Q: What does r²SCAN give for ZrNi$_{2}$ZnAl$_{4}$ (I4/mmm)?
A: The shear modulus is 87 GPa and the modulus of elasticity is 214 GPa.

Q: What does GGA-PBEsol give for ZrGe$_{2}$ (zirconium digermanide) (Cmcm)?
A: The shear modulus is 80 GPa and the modulus of elasticity is 197 GPa.